Simulation summary

formula	space group	system	theory	bond length r(H–Ta) in the defect centre [angstrom]
HfZrO4	Pc	Ta on Hf's site next to interstitial H, polar orthorhombic phase, Hf and Zr in alternate (001) planes, charge -2, C1 symmetry	HSE06 at r²SCAN's lattice	1.794